Relaxed structures from a DFT study of the reaction Ru(EtCp)(dmpd)* + O* → Ru(cyclo[C(CH2CH3)CCHCHCH])(dmpd)* + OH* on Ru(10-15) precovered with 5.9 O per nm²

They can include metastable forms and reference structures, such as a clean host or a free molecule. Learned potentials proposed many of the starting structures, and made any amorphous part.

A slab (O10Ru100), relaxed in rev-vdW-DF2 with the first 50 atoms held:
110
Lattice="14.2115 0 0 -6.4626 11.9131 0 0 0 25" pbc="T T F"
Ru 7.378 0.919 6
Ru 6.086 3.301 6
Ru 4.793 5.684 6
Ru 3.501 8.067 6
Ru 2.208 10.449 6
Ru 0.273 0.148 6.134
Ru -1.02 2.53 6.134
Ru -2.312 4.913 6.134
Ru -3.605 7.296 6.134
Ru -4.897 9.678 6.134
Ru 4.793 1.058 6.803
Ru 3.501 3.441 6.803
Ru 2.208 5.824 6.803
Ru 0.916 8.206 6.803
Ru -0.377 10.589 6.803
Ru 11.899 0.287 6.937
Ru 10.607 2.67 6.937
Ru 9.314 5.053 6.937
Ru 8.022 7.435 6.937
Ru 6.729 9.818 6.937
Ru 2.208 1.198 7.607
Ru 0.916 3.581 7.607
Ru -0.377 5.963 7.607
Ru -1.669 8.346 7.607
Ru -2.962 10.729 7.607
Ru 9.314 0.427 7.741
Ru 8.022 2.81 7.741
Ru 6.729 5.192 7.741
Ru 5.437 7.575 7.741
Ru 4.144 9.957 7.741
Ru -0.377 1.338 8.411
Ru -1.669 3.72 8.411
Ru -2.962 6.103 8.411
Ru -4.254 8.485 8.411
Ru -5.547 10.868 8.411
Ru 6.729 0.567 8.544
Ru 5.437 2.949 8.544
Ru 4.144 5.332 8.544
Ru 2.852 7.714 8.544
Ru 1.559 10.097 8.544
Ru 11.25 1.477 9.214
Ru 9.957 3.86 9.214
Ru 8.665 6.242 9.214
Ru 7.372 8.625 9.214
Ru 6.08 11.008 9.214
Ru 4.144 0.706 9.348
Ru 2.852 3.089 9.348
Ru 1.559 5.471 9.348
Ru 0.267 7.854 9.348
Ru -1.026 10.237 9.348
Ru 8.675 1.629 10.008
Ru 7.375 4.001 10.003
Ru 6.088 6.378 10.01
Ru 4.793 8.773 10.005
Ru 3.494 11.15 10.011
Ru 1.55 0.837 10.096
Ru 0.273 3.237 10.132
Ru -2.333 7.992 10.127
Ru -1.012 5.609 10.169
Ru -3.596 10.371 10.163
Ru 6.061 1.748 10.825
Ru 4.769 4.133 10.79
Ru 3.501 6.506 10.796
Ru 2.166 8.903 10.813
Ru 0.902 11.284 10.809
Ru 13.177 0.977 10.914
Ru 11.88 3.354 10.905
Ru 10.587 5.751 10.926
Ru 9.282 8.133 10.913
Ru 7.989 10.499 10.919
Ru 3.514 1.905 11.642
Ru 0.908 6.637 11.61
Ru -1.664 11.436 11.628
Ru 10.585 1.105 11.735
Ru 9.294 3.502 11.743
Ru 2.182 4.298 11.672
Ru 8.03 5.86 11.737
Ru -0.361 9.054 11.658
Ru 5.402 10.68 11.725
Ru 6.677 8.258 11.822
Ru 0.839 2.015 12.366
Ru 6.722 3.654 12.445
Ru -0.353 4.394 12.386
Ru -4.321 11.503 12.38
Ru 8.023 1.285 12.464
Ru 5.4 6.075 12.541
Ru -1.667 6.771 12.451
Ru 4.181 8.428 12.482
Ru -3.028 9.243 12.474
Ru 2.862 10.768 12.454
Ru 12.559 2.117 13.1
Ru 11.217 4.555 13.131
Ru 8.642 9.366 13.112
Ru 7.293 11.681 13.085
Ru 9.915 6.913 13.169
O 2.433 1.312 13.283
Ru 4.201 3.929 13.293
Ru 2.887 6.14 13.303
O -1.346 8.549 13.302
Ru 5.578 1.421 13.369
Ru 1.665 8.615 13.383
Ru 0.406 11.03 13.368
O 5.771 7.773 13.592
O -1.323 3.805 14.048
O -2.695 6.231 14.132
O -4.065 8.677 14.146
O 4.678 2.717 14.571
O 2.111 7.134 14.619
O 6.299 0.35 14.742
O 1.069 9.808 14.707
